Simulation summary

Task: estimate the HISS result for Ag$_2$SiS$_3$ (Cc, No. 9) (-3% uniaxial strain along [010]).
Answer: calculated smallest direct gap 3.114 eV, energy relative to the unstrained cell 3.672 meV/atom and uniaxial stress, positive in tension -1.781 GPa

Q: What does DFT-PBEsol give for MgScCu$_4$ (F$\bar{4}$3m, No. 216) (+2% uniaxial strain along [111], other dimensions held) (remark: without LO-TO splitting)?
A: The top optical phonon is 298 cm-1.

Task: estimate the DFT-HSE06 result for MgYPdAg (F-43m) (remark: doubtful: it includes the strain energy of another functional's geometry).
Answer: energy of formation -0.6 eV/atom

Q: What does DFT-PBEsol give for TiZrSnC (P6$_3$mc, No. 186)?
A: The energy of formation is -0.8 eV/atom.

Q: What does DFT-PBEsol give for Sc$_2$GaC (R3m, No. 160) (on the lattice of Ti2GaC)?
A: The density of states within about 0.2 eV of the Fermi level is 0.582 states/eV per atom, the mean Fermi velocity is 3.435 10⁵ m/s, the Drude plasma energy (mean over directions) is 4.276 eV, the Drude plasma energy (in the basal plane) is 4.846 eV, the Drude plasma energy (along c) is 2.809 eV and the resistivity times mean free path, ρλ (mean over directions) is 12.44 10⁻¹⁶ Ω m².

Task: estimate the PBEsol+DMFT result for NiAl3 (C2/m) (-1% uniaxial strain along [100]).
Answer: largest lasting moment of a d shell in the paramagnet 0.058 μB, largest instantaneous moment of a d shell 0.969 μB and mass enhancement of the quasiparticles 1.111

Task: estimate the r²SCAN+SOC result for Y$_2$CuAgSn (Amm2, No. 38) (at 6 GPa).
Answer: density of states within about 0.2 eV of the Fermi level 0.660 states/eV per atom

Task: estimate the DFT-HSE06 result for Ba$_2$SrMn$_2$O$_8$ (R$\bar{3}$m, No. 166) (+1.5% biaxial strain in the (0001) plane).
Answer: strain normal to the (0001) plane -1.037 %